polar orthorhombic (Pca21) Hf$_{0.5}$Zr$_{0.5}$O$_{2}$ with Lu on 3.12% of the cation sites and Ta on 3.12% of the cation sites, stress-free, one quasi-random Hf15Zr15LuTaO64 cell / LDA (remark: not checked against measurements) / mean high-frequency relative permittivity: 5.34
polar orthorhombic (Pca21) ZrO$_{2}$ with Mg on 3.12% of the cation sites and Ta on 6.25% of the cation sites, stress-free, one quasi-random Zr29Ta2MgO64 cell / PBEsol (remark: not checked against measurements) / mean high-frequency relative permittivity: 5.52
Er-doped tetragonal (P42/nmc) HfO$_{2}$ with Er on 18.8% of cation sites and compensating vacancies on 4.69% of O sites, stress-free, one quasi-random Hf26Er6O61 cell / r²SCAN+rVV10 (remark: not checked against measurements; the tetragonal cell is distorted, and is tetragonal only on average; the cell is held, and may deform if free; nearer to cubic than to tetragonal) / mean high-frequency relative permittivity: 4.60
Sc/V co-doped tetragonal ZrO$_{2}$ (P42/nmc) with 3.12% Sc and 3.12% V on the cation sites, stress-free, one quasi-random Zr30ScVO64 cell / LDA (remark: not checked against measurements) / mean high-frequency relative permittivity: 5.65
Ta/N co-substituted polar orthorhombic ZrO$_{2}$, Ta at 6.25% of the cation sublattice and N at 3.12% of the anion sublattice, stress-free, one quasi-random Zr30Ta2O62N2 cell / r²SCAN+rVV10 (remark: not checked against measurements) / mean high-frequency relative permittivity: 5.22
Sn-doped tetragonal HfO$_{2}$ (P42/nmc) with 6.25% of the cation sites substituted, clamped to the polar phase's (001) plane at -2% biaxial strain, in its own lowest orientation, one quasi-random Hf30Sn2O64 cell / PBEsol (remark: not checked against measurements; the tetragonal cell is distorted, and is tetragonal only on average) / mean high-frequency relative permittivity: 5.08
polar orthorhombic (Pca21) ZrO$_{2}$ with Ga on 12.5% of the cation sites and Ta on 12.5% of the cation sites, stress-free, one quasi-random Zr24Ga4Ta4O64 cell / r²SCAN+rVV10 (remark: not checked against measurements) / mean high-frequency relative permittivity: 5.02
o-HfO$_{2}$:Ce (Pca2₁, 12.5% of cations) with the dopants filling successive neighbouring cation planes stacked along [100], stress-free, Hf28Ce4O64 cell / PBEsol (remark: not checked against measurements) / mean high-frequency relative permittivity: 5.50
Al/F co-substituted polar orthorhombic ZrO$_{2}$, Al at 12.5% of the cation sublattice and F at 6.25% of the anion sublattice, stress-free, one quasi-random Zr28Al4O60F4 cell / PBEsol (remark: not checked against measurements; the polar phase is strongly distorted; a more distorted form of the stress-free polar phase is lower) / mean high-frequency relative permittivity: 5.10
Hf$_{0.5}$Zr$_{0.5}$O$_{2}$ in the tetragonal P42/nmc structure with Nb replacing 6.25% of the cations and N replacing 3.12% of the anions, stress-free, one quasi-random Hf15Zr15Nb2O62N2 cell / r2SCAN (remark: not checked against measurements; the tetragonal cell is distorted, and is tetragonal only on average) / mean high-frequency relative permittivity: 5.04
polar orthorhombic (Pca21) HfO2 with Y on 3.12% of the cation sites and Nb on 3.12% of the cation sites, stress-free, one quasi-random Hf30YNbO64 cell / r2SCAN (remark: not checked against measurements) / mean high-frequency relative permittivity: 4.75
monoclinic (P21/c) HfO2 with V on 6.25% of the cation sites and N on 3.12% of the anion sites, stress-free, one quasi-random Hf30V2O62N2 cell / PBEsol (remark: not checked against measurements) / mean high-frequency relative permittivity: 5.20
Ti-doped tetragonal Hf$_{0.5}$Zr$_{0.5}$O$_{2}$ (P42/nmc) with 37.5% of the cation sites substituted, stress-free, one quasi-random Ti12Hf10Zr10O64 cell / LDA (remark: not checked against measurements; the tetragonal cell is distorted, and is tetragonal only on average) / mean high-frequency relative permittivity: 6.03
lanthanum-doped HfO$_{2}$ in the polar Pca2_1 phase, La on 18.8% of cation sites with compensating V_O on 4.69% of O sites, stress-free, one quasi-random Hf26La6O61 cell / r²SCAN+rVV10 (remark: not checked against measurements; the polar phase is strongly distorted) / mean high-frequency relative permittivity: 4.63
Lu/Ta co-doped tetragonal Hf$_{0.5}$Zr$_{0.5}$O$_{2}$ (P42/nmc) with 6.25% Lu and 6.25% Ta on the cation sites, stress-free, one quasi-random Hf14Zr14Lu2Ta2O64 cell / LDA (remark: not checked against measurements) / mean high-frequency relative permittivity: 5.41
polar orthorhombic (Pca21) Hf0.5Zr0.5O2 with Al on 12.5% of the cation sites, Ti on 6.25% of the cation sites and compensating vacancies on 3.12% of the O sites, stress-free, one quasi-random Hf13Zr13Al4Ti2O62 cell / HSE06 (remark: not checked against measurements; the polar phase is strongly distorted; a more distorted form of the stress-free polar phase is lower) / mean high-frequency relative permittivity: 4.34